DFT results

compound & system & method & remark & average length of the stretching bonds [Å] & Cartesian spring constant between the bonded atoms along the internuclear axis [eV/Å²] & contribution of the assigned motion to the band [%] \\
\hline
α-cristobalite SiO2(101) with 4.9 single silanols per nm² & band of the Si-O stretch of O bonded to Ge and Si (mixed with the Ge-O stretch of O bonded to Ge and Si; one mode per cell) at the reacting site after the step Ge-O-H* + HfCl4 → Ge-O-HfCl3* + HCl (earlier: GeCl4 binds at O-H and loses Cl as HCl, then H2O replaces the grafted group's Cl with OH, releasing HCl (three times)), 1.6 nm² cell & r2SCAN+rVV10 & the product may have lower forms & 1.623 & 24.8 & 64 \\